Simulation summary

Within PBE, In2 Li1 Na1 (F-43m) (wavelength: 633, thickness: 10) is found to have a yellowness b* of -3, a chroma C* of 3, a share of sunlight that a flat surface absorbs of 32 %, a share of daylight that a film 10 nm thick passes of 12 % and a width of the hyperbolic range of photon energy of 0.00 eV. Ba1 Bi3 Pt1 (I4mm) (wavelength: 633, thickness: 10) was studied in PBEsol, where its yellowness b* equals 0.00, its chroma C* equals 4, its share of sunlight that a flat surface absorbs equals 41 %, its transmittance of daylight through a film 10 nm thick equals 26 %, its width of the hyperbolic range of photon energy equals 0.00 eV and its contrast of the reflectance between polarisations at 633 nm equals 3 points. In1 Li1 Sb1 (F-43m) (wavelength: 250, thickness: 10) was studied in r2SCAN, where its yellowness b* equals 4, its chroma C* equals 16, its share of sunlight that a flat surface absorbs equals 48 %, its share of daylight that a film 10 nm thick passes equals 23 % and its width of the hyperbolic range of photon energy equals 0.00 eV. B1 C1 Li2 (R3m) (wavelength: 633, thickness: 10) was studied in PBE, where its yellowness b* equals 58, its chroma C* equals 58, its share of sunlight that a flat surface absorbs equals 41 %, its share of daylight that a film 10 nm thick passes equals 96 % and its width of the hyperbolic range of photon energy equals 1.22 eV. Ir2 Li1 Zn2 (R-3m) (wavelength: 517, thickness: 10) was studied in r²SCAN+rVV10, where its yellowness b* equals -3, its chroma C* equals 5, its share of sunlight that a flat surface absorbs equals 40 %, its transmittance of daylight through a film 10 nm thick equals 14 %, its width of the hyperbolic range of photon energy equals 0.06 eV and its contrast of the reflectance between polarisations at 517 nm equals 3 points. Within r2SCAN, C1 In7 Nb2 (R-3m) (wavelength: 1240, thickness: 10) is found to have a yellowness b* of 0.00, a chroma C* of 0.00, a share of sunlight that a flat surface absorbs of 20 %, a transmittance of daylight through a film 10 nm thick of 12 %, a width of the hyperbolic range of photon energy of 0.00 eV and a contrast of the reflectance between polarisations at 1240 nm of 4 points. Within PBEsol, F2 S1 Sc2 (P-3m1) (wavelength: 633, thickness: 10) is found to have a yellowness b* of 7, a chroma C* of 7, a share of sunlight that a flat surface absorbs of 41 %, a share of daylight that a film 10 nm thick passes of 47 % and a width of the hyperbolic range of photon energy of 0.97 eV. YbRu2As2 (I4/mmm) (wavelength: 633, thickness: 10) was studied in r2SCAN, where its yellowness b* equals 0.00, its chroma C* equals 3, its share of sunlight that a flat surface absorbs equals 50 %, its transmittance of daylight through a film 10 nm thick equals 29 %, its width of the hyperbolic range of photon energy equals 0.00 eV and its contrast of the reflectance between polarisations at 633 nm equals 5 points. Within r²SCAN+rVV10, As2 Cu4 K1 (R-3m) (wavelength: 633, thickness: 10) is found to have a yellowness b* of -5, a chroma C* of 6, a share of sunlight that a flat surface absorbs of 55 %, a transmittance of daylight through a film 10 nm thick of 37 %, a width of the hyperbolic range of photon energy of 1.01 eV and a contrast of the reflectance between polarisations at 633 nm of 3 points. Ca1 Ni1 Si1 Sr2 (P-6m2) (wavelength: 633, thickness: 10) was studied in PBEsol, where its yellowness b* equals 10, its chroma C* equals 10, its share of sunlight that a flat surface absorbs equals 38 %, its transmittance of daylight through a film 10 nm thick equals 56 %, its width of the hyperbolic range of photon energy equals 0.00 eV and its contrast of the reflectance between polarisations at 633 nm equals 36 points. Within PBE, N1 Pt1 Sr1 (P4/mmm) (wavelength: 633, thickness: 10) is found to have a yellowness b* of 2, a chroma C* of 4, a share of sunlight that a flat surface absorbs of 53 %, a share of daylight that a film 10 nm thick passes of 70 % and a width of the hyperbolic range of photon energy of 2.22 eV. Within PBEsol, Ca1 Pd4 Y3 (Im-3m) (wavelength: 633, thickness: 10) is found to have a yellowness b* of 16, a chroma C* of 17, a share of sunlight that a flat surface absorbs of 39 %, a transmittance of daylight through a film 10 nm thick of 48 %, a width of the hyperbolic range of photon energy of 0.00 eV and a contrast of the reflectance between polarisations at 633 nm of 0 points.